Simulation summary

HSE06 hybrid DFT run on YMoO3 [Pnma] finished: theoretical least direct gap = 2.67 eV, theoretical band gap with spin-orbit coupling = 2.67 eV